{"formula": "tetragonal TaNi4P2", "sg": "P4_2/mnm, No. 136", "xc": "r2SCAN+rVV10", "intermediate-to-maximum principal plasma frequency ratio": 0.90, "total solar absorptance of a smooth, flat surface [%]": 44, "visible light transmittance of a film 10 nm thick [%]": 30, "plasmonic FOM (−Re ε/Im ε) at 633 nm": 0.00, "R(633 nm) [%]": 49, "reflectivity difference ΔR between polarisations at λ = 633 nm [points]": 5}
{"formula": "tetragonal TbScGe", "sg": "I4/mmm, No. 139", "xc": "r²SCAN", "intermediate-to-maximum principal plasma frequency ratio": 1, "total solar absorptance of a smooth, flat surface [%]": 54, "visible light transmittance of a film 10 nm thick [%]": 27, "plasmonic FOM (−Re ε/Im ε) at 633 nm": 0.00, "R(633 nm) [%]": 50, "reflectivity difference ΔR between polarisations at λ = 633 nm [points]": 13}
{"formula": "rock-salt TaC", "sg": "Fm-3m", "xc": "r²SCAN", "intermediate-to-maximum principal plasma frequency ratio": 1, "total solar absorptance of a smooth, flat surface [%]": 30, "visible light transmittance of a film 10 nm thick [%]": 46, "plasmonic FOM (−Re ε/Im ε) at 633 nm": 1.04, "R(633 nm) [%]": 68, "reflectivity difference ΔR between polarisations at λ = 633 nm [points]": 0}
{"formula": "monoclinic Ba3Rh2In2", "sg": "C2/m, No. 12", "xc": "r2SCAN+rVV10", "intermediate-to-maximum principal plasma frequency ratio": 0.92, "total solar absorptance of a smooth, flat surface [%]": 47, "visible light transmittance of a film 200 nm thick [%]": 0.00, "plasmonic FOM (−Re ε/Im ε) at 555 nm": 0.27, "R(555 nm) [%]": 51, "reflectivity difference ΔR between polarisations at λ = 555 nm [points]": 10}
{"formula": "SmAuGa3", "sg": "I4mm", "xc": "r²SCAN", "intermediate-to-maximum principal plasma frequency ratio": 1, "total solar absorptance of a smooth, flat surface [%]": 38, "visible light transmittance of a film 10 nm thick [%]": 15, "plasmonic FOM (−Re ε/Im ε) at 300 nm": 0.54, "R(300 nm) [%]": 59, "reflectivity difference ΔR between polarisations at λ = 300 nm [points]": 3}
{"formula": "orthorhombic Ti2Sn3", "sg": "Cmce, No. 64", "xc": "r2SCAN+rVV10", "intermediate-to-maximum principal plasma frequency ratio": 0.81, "total solar absorptance of a smooth, flat surface [%]": 43, "visible light transmittance of a film 10 nm thick [%]": 21, "plasmonic FOM (−Re ε/Im ε) at 633 nm": 0.00, "R(633 nm) [%]": 54, "reflectivity difference ΔR between polarisations at λ = 633 nm [points]": 3}
{"formula": "Ti3CSe", "sg": "Cmcm", "xc": "r²SCAN", "intermediate-to-maximum principal plasma frequency ratio": 0.97, "total solar absorptance of a smooth, flat surface [%]": 43, "visible light transmittance of a film 10 nm thick [%]": 30, "plasmonic FOM (−Re ε/Im ε) at 633 nm": 0.11, "R(633 nm) [%]": 55, "reflectivity difference ΔR between polarisations at λ = 633 nm [points]": 3}
{"formula": "cubic Zr6In2N", "sg": "Fm-3m, No. 225", "xc": "r²SCAN", "intermediate-to-maximum principal plasma frequency ratio": 1, "total solar absorptance of a smooth, flat surface [%]": 45, "visible light transmittance of a film 200 nm thick [%]": 0.00, "plasmonic FOM (−Re ε/Im ε) at 555 nm": 0.00, "R(555 nm) [%]": 48, "reflectivity difference ΔR between polarisations at λ = 555 nm [points]": 0}
{"formula": "cubic Mg4Ir7As6", "sg": "Im-3m, No. 229", "xc": "r²SCAN", "intermediate-to-maximum principal plasma frequency ratio": 1, "total solar absorptance of a smooth, flat surface [%]": 53, "visible light transmittance of a film 10 nm thick [%]": 23, "plasmonic FOM (−Re ε/Im ε) at 300 nm": 0.00, "R(300 nm) [%]": 41, "reflectivity difference ΔR between polarisations at λ = 300 nm [points]": 0}
{"formula": "orthorhombic HfOsSi", "sg": "Ima2, No. 46", "xc": "r²SCAN", "intermediate-to-maximum principal plasma frequency ratio": 0.47, "total solar absorptance of a smooth, flat surface [%]": 50, "visible light transmittance of a film 200 nm thick [%]": 0.00, "plasmonic FOM (−Re ε/Im ε) at 555 nm": 0.00, "R(555 nm) [%]": 48, "reflectivity difference ΔR between polarisations at λ = 555 nm [points]": 2}
{"formula": "mu-Nb6Fe7", "sg": "R-3m", "xc": "r²SCAN", "intermediate-to-maximum principal plasma frequency ratio": 1, "total solar absorptance of a smooth, flat surface [%]": 36, "visible light transmittance of a film 10 nm thick [%]": 14.3, "plasmonic FOM (−Re ε/Im ε) at 555 nm": 0.22, "R(555 nm) [%]": 63, "reflectivity difference ΔR between polarisations at λ = 555 nm [points]": 3}
{"formula": "orthorhombic CaNiGe2", "sg": "Cmcm, No. 63", "xc": "r²SCAN", "intermediate-to-maximum principal plasma frequency ratio": 0.90, "total solar absorptance of a smooth, flat surface [%]": 45, "visible light transmittance of a film 200 nm thick [%]": 0.00, "plasmonic FOM (−Re ε/Im ε) at 555 nm": 0.00, "R(555 nm) [%]": 40, "reflectivity difference ΔR between polarisations at λ = 555 nm [points]": 4}
{"formula": "orthorhombic Zr3S", "sg": "Cmcm, No. 63", "xc": "r²SCAN", "intermediate-to-maximum principal plasma frequency ratio": 0.98, "total solar absorptance of a smooth, flat surface [%]": 42, "visible light transmittance of a film 10 nm thick [%]": 21, "plasmonic FOM (−Re ε/Im ε) at 633 nm": 0.00, "R(633 nm) [%]": 56, "reflectivity difference ΔR between polarisations at λ = 633 nm [points]": 11}
{"formula": "orthorhombic Y3Cu2Ga9", "sg": "Immm, No. 71", "xc": "r²SCAN", "intermediate-to-maximum principal plasma frequency ratio": 0.99, "total solar absorptance of a smooth, flat surface [%]": 38, "visible light transmittance of a film 10 nm thick [%]": 16, "plasmonic FOM (−Re ε/Im ε) at 633 nm": 0.00, "R(633 nm) [%]": 60, "reflectivity difference ΔR between polarisations at λ = 633 nm [points]": 6}
{"formula": "monoclinic WAs2", "sg": "C2/m, No. 12", "xc": "r²SCAN", "intermediate-to-maximum principal plasma frequency ratio": 0.63, "total solar absorptance of a smooth, flat surface [%]": 53, "visible light transmittance of a film 200 nm thick [%]": 0.00, "plasmonic FOM (−Re ε/Im ε) at 555 nm": 0.00, "R(555 nm) [%]": 45, "reflectivity difference ΔR between polarisations at λ = 555 nm [points]": 7}
{"formula": "trigonal Sc3SbSe2", "sg": "P-3m1, No. 164", "xc": "r²SCAN", "intermediate-to-maximum principal plasma frequency ratio": 1, "total solar absorptance of a smooth, flat surface [%]": 53, "visible light transmittance of a film 10 nm thick [%]": 51, "plasmonic FOM (−Re ε/Im ε) at 633 nm": 0.00, "R(633 nm) [%]": 37, "reflectivity difference ΔR between polarisations at λ = 633 nm [points]": 4}
{"formula": "monoclinic PtAu2Sn4", "sg": "C2/m, No. 12", "xc": "r2SCAN+rVV10", "intermediate-to-maximum principal plasma frequency ratio": 0.85, "total solar absorptance of a smooth, flat surface [%]": 30, "visible light transmittance of a film 10 nm thick [%]": 17, "plasmonic FOM (−Re ε/Im ε) at 633 nm": 0.39, "R(633 nm) [%]": 67, "reflectivity difference ΔR between polarisations at λ = 633 nm [points]": 11}
{"formula": "tetragonal Pr4SiSe3", "sg": "I4/mmm, No. 139", "xc": "r2SCAN+rVV10", "intermediate-to-maximum principal plasma frequency ratio": 1, "total solar absorptance of a smooth, flat surface [%]": 57, "visible light transmittance of a film 10 nm thick [%]": 52, "plasmonic FOM (−Re ε/Im ε) at 633 nm": 0.00, "R(633 nm) [%]": 31, "reflectivity difference ΔR between polarisations at λ = 633 nm [points]": 2}
{"formula": "tetragonal Sc4SbTe3", "sg": "I4/mmm, No. 139", "xc": "r2SCAN+D4", "intermediate-to-maximum principal plasma frequency ratio": 1, "total solar absorptance of a smooth, flat surface [%]": 57}
{"formula": "orthorhombic Hf2Sn", "sg": "Pnma, No. 62", "xc": "r2SCAN+rVV10", "intermediate-to-maximum principal plasma frequency ratio": 0.84, "total solar absorptance of a smooth, flat surface [%]": 45, "visible light transmittance of a film 10 nm thick [%]": 21, "plasmonic FOM (−Re ε/Im ε) at 633 nm": 0.00, "R(633 nm) [%]": 53, "reflectivity difference ΔR between polarisations at λ = 633 nm [points]": 7}
{"formula": "NbVInC", "sg": "P-3m1", "xc": "r²SCAN", "intermediate-to-maximum principal plasma frequency ratio": 1, "total solar absorptance of a smooth, flat surface [%]": 47, "visible light transmittance of a film 10 nm thick [%]": 23, "plasmonic FOM (−Re ε/Im ε) at 633 nm": 0.00, "R(633 nm) [%]": 49, "reflectivity difference ΔR between polarisations at λ = 633 nm [points]": 3}
{"formula": "tetragonal HoCo2Si2", "sg": "I4/mmm, No. 139", "xc": "r2SCAN+rVV10", "intermediate-to-maximum principal plasma frequency ratio": 0.68, "total solar absorptance of a smooth, flat surface [%]": 45, "visible light transmittance of a film 10 nm thick [%]": 38, "plasmonic FOM (−Re ε/Im ε) at 633 nm": 0.20, "R(633 nm) [%]": 50, "reflectivity difference ΔR between polarisations at λ = 633 nm [points]": 26}
{"formula": "Y4InTe3", "sg": "Cmmm", "xc": "r²SCAN", "intermediate-to-maximum principal plasma frequency ratio": 1, "total solar absorptance of a smooth, flat surface [%]": 58, "visible light transmittance of a film 10 nm thick [%]": 47, "plasmonic FOM (−Re ε/Im ε) at 300 nm": 0.00, "R(300 nm) [%]": 32, "reflectivity difference ΔR between polarisations at λ = 300 nm [points]": 2}
{"formula": "rhombohedral SnSb3", "sg": "R-3m, No. 166", "xc": "r2SCAN+rVV10", "intermediate-to-maximum principal plasma frequency ratio": 0.91, "total solar absorptance of a smooth, flat surface [%]": 28, "visible light transmittance of a film 10 nm thick [%]": 9, "plasmonic FOM (−Re ε/Im ε) at 532 nm": 0.81, "R(532 nm) [%]": 77, "reflectivity difference ΔR between polarisations at λ = 532 nm [points]": 3}